DFT results

Q: What does HSE give for the Br_O defect in Ti0.3333O0.6667 glass (mean across sites) (remark: this method failed its lab check; a learned potential made the glass)?
A: The transition level above valence band (+1/0) is 3.48 eV and the transition level below conduction band (+1/0) is 0.76 eV.

Task: estimate the r²SCAN result for the Lu_Hf defect in Hf0.1667Si0.1667O0.6667 glass (mean across sites) (remark: the same calculation in HSE06 failed its lab check; a learned potential made the glass).
Answer: transition level above valence band (0/-1) 0.49 eV

Task: estimate the HSE result for the O_i defect in Sr0.2Ti0.2O0.6 glass (mean across sites) (remark: this method failed its lab check; a learned potential made the glass).
Answer: transition level above valence band (0/-2) 2.01 eV and transition level below conduction band (0/-2) 2.79 eV

Q: What does HSE give for the Au_Ta defect in Ta0.2857O0.7143 glass (mean across sites) (remark: this method failed its lab check; a learned potential made the glass)?
A: The transition level above valence band (0/-1) is 2.08 eV, the transition level below conduction band (0/-1) is 2.80 eV, the transition level above valence band (-1/-2) is 1.57 eV, the transition level below conduction band (-1/-2) is 3.31 eV, the transition level above valence band (-2/-3) is 3.21 eV and the transition level below conduction band (-2/-3) is 1.67 eV.

Q: What does HSE give for the S_N defect in Si0.4N0.4O0.2 glass (mean across sites) (remark: this method failed its lab check in oxides; a learned potential made the glass)?
A: The transition level above valence band (+1/0) is 3.07 eV, the transition level below conduction band (+1/0) is 1.61 eV, the transition level above valence band (0/-1) is 2.37 eV, the transition level below conduction band (0/-1) is 2.32 eV, the transition level above valence band (+1/-1) is 2.72 eV and the transition level below conduction band (+1/-1) is 1.97 eV.

Q: What does HSE give for the Sn_Si defect in Si0.3333O0.6667 glass (mean across sites) (remark: this method failed its lab check; a learned potential made the glass; HSE06 spreads holes too much in silica)?
A: The transition level above valence band (+1/0) is 0.07 eV, the transition level below conduction band (+1/0) is 7.43 eV, the transition level above valence band (0/-1) is 5.56 eV, the transition level below conduction band (0/-1) is 1.93 eV, the transition level above valence band (-1/-2) is 5.87 eV and the transition level below conduction band (-1/-2) is 1.62 eV.

Task: estimate the r²SCAN result for interstitial Li in amorphous La2O3 (mean over sites) (remark: the same calculation in HSE06 failed its lab check; a learned potential made the glass).
Answer: transition level above valence band (+1/0) 3.43 eV

Q: What does HSE give for the Cd_Al defect in Al0.25Hf0.125O0.625 glass (mean across sites) (remark: this method failed its lab check; a learned potential made the glass; the carrier often lies away from the defect)?
A: The transition level above valence band (0/-1) is 1.00 eV and the transition level below conduction band (0/-1) is 4.74 eV.

Task: estimate the HSE result for the Os_In defect in In0.1429Ga0.1429Zn0.1429O0.5714 glass (mean across sites) (remark: this method failed its lab check; a learned potential made the glass).
Answer: transition level above valence band (+3/+2) 0.92 eV, transition level below conduction band (+3/+2) 1.77 eV, transition level above valence band (+2/+1) 2.11 eV and transition level below conduction band (+2/+1) 0.59 eV

Task: estimate the HSE result for interstitial Cu in amorphous Ga2O3 (mean over sites) (remark: this method failed its lab check; a learned potential made the glass; often metastable).
Answer: transition level above valence band (+1/-1) 4.14 eV and transition level below conduction band (+1/-1) -0.38 eV

Q: What does r²SCAN give for the K_i defect in Si–N glass (42.9 at.% Si and 57.1 at.% N) (mean across sites) (remark: the same calculation in HSE06 failed its lab check in oxides; a learned potential made the glass)?
A: The transition level above valence band (+1/0) is 1.98 eV.

Task: estimate the r²SCAN result for the F_O defect in Te0.3333O0.6667 glass (mean across sites) (remark: the same calculation in HSE06 failed its lab check; a learned potential made the glass).
Answer: transition level above valence band (+1/0) 2.37 eV, transition level above valence band (0/-1) 1.49 eV and transition level above valence band (+1/-1) 1.93 eV